With PBEsol, we obtain for ScRuRhGa in F-43m a formation energy of -0.70 eV/atom.

Calculations on tetragonal TiVNi in I4mm, No. 107 with PBEsol yield a formation energy of -0.16 eV/atom.

Calculations on MgIn2GeN4 in I-42m with PET-MAD-S 1.6 (machine-learned potential) yield a formation energy of -0.40 eV/atom.

Calculations on In3AlP2Sb2 in P3m1 with MACE-MPA-0 (machine-learned potential) yield a formation energy of -0.16 eV/atom.

With PBEsol, we obtain for monoclinic Al<sub>3</sub>SiCN<sub>3</sub> in Pm, No. 6 a formation energy of -1.15 eV/atom.

Calculations on K2AuBi in Cmcm with PET-OMAD-S (machine-learned potential) yield a formation energy of -0.39 eV/atom.

With r2SCAN+D3(BJ)+SOC, we obtain for rhombohedral Sc<sub>2</sub>Ag<sub>2</sub>C in R-3m, No. 166 (remark: doubtful: it includes the strain energy of another functional's geometry) a formation energy of -0.39 eV/atom.

Calculations on stannite Cu<sub>2</sub>CdSiTe<sub>4</sub> with PBEsol yield a formation energy of -0.13 eV/atom.

With RPA@r2SCAN, we obtain for trigonal V<sub>2</sub>Fe in P-3m1, No. 164 a formation energy of -0.13 eV/atom.

With HSE06, we obtain for hexagonal Ta<sub>2</sub>SiB in P6<sub>3</sub>/mmc, No. 194 a formation energy of -0.64 eV/atom.

With r2SCAN+rVV10, we obtain for monoclinic HgZn<sub>5</sub>S<sub>4</sub>Te<sub>2</sub> in Cm, No. 8 a formation energy of -0.68 eV/atom.

With r2SCAN, we obtain for hexagonal Mg<sub>2</sub>ZnAl in P6<sub>3</sub>/mmc, No. 194 a formation energy of 0.04 eV/atom.